* orthorhombic CsMgAgS2 (Cmme), neutral vacant Mg site (VMg), 30-atom cell, μi = μi(pure element): DFT-PBEsol formation enthalpy 5.1 eV
* tetragonal Ca2AgAl7 (P-4m2), Cu atom occupying an Ag lattice site (CuAg), substituted fraction x = 1/4: DFT-r2SCAN a-axis lattice constant 4.246 Å, unit cell dimension c 11.40 Å, mean distance between the dopant and its 4 nearest neighbours 2.535 Å, lattice volume change on a per-atom basis -0.863 %
* orthorhombic RbVSe2 (Fddd), neutral vacant vanadium site (Va(V)) (site 1 of 2), supercell of 32 atoms: PBEsol+DMFT largest long-lived d-shell local moment in the paramagnetic state 1.055 Bohr magnetons, largest instantaneous d-shell magnetic moment 1.996 Bohr magnetons
* tetragonal Mn2Rh9Cu (P4/mmm): DFT-r2SCAN a-axis lattice constant 3.784 Å, unit cell dimension c 11.39 Å
* A15 Ti3Ir, Zn atom occupying an Ir lattice site (ZnIr), substituted fraction x = 1/8: DFT-r2SCAN near-Fermi-level density of states (DOS, window half-width ≈ 0.4 eV) 1.231 states/eV per atom
* Mg4Pt2Ga3, (100)-cut slab, roughly 14 angstroms thick, using the ordered phase's crystallographic axes, outermost magnesium atoms replaced by aluminum: SCAN+rVV10 near-Fermi-level density of states (DOS, window half-width ≈ 0.2 eV) 0.325 states/eV per atom
* rhombohedral Na2AgSbBr6 (R3), S atom occupying a Br lattice site (SBr) (site 1 of 2), substituted fraction x = 1/24: r2SCAN+D3(BJ) (remark: doubtful: it includes the strain energy of another functional's geometry) substitutional energy 1.8 eV
* monoclinic BaAs2P (C2/m): HSEsol calculated E_gap 0.9 eV
* triclinic InGaTeS5 (P1): DFT-r2SCAN incompressibility 15 GPa
* TiMoSi4 (C2/m), (110) surface, 10.1 Å film: rev-vdW-DF2 near-Fermi-level density of states (DOS, window half-width ≈ 0.2 eV) 0.482 states/eV per atom
* rhombohedral Y4Sc3InN8 (R3m), neutral vacant N site (VN) (site 5 of 8), 48-atom cell, μi = μi(pure element): DFT-PBEsol formation enthalpy 3.3 eV
* orthorhombic InB3P2As2 (Amm2), Se atom occupying an As lattice site (SeAs), substituted fraction x = 1/18: DFT-r2SCAN near-Fermi-level density of states (DOS, window half-width ≈ 0.4 eV) 0.115 states/eV per atom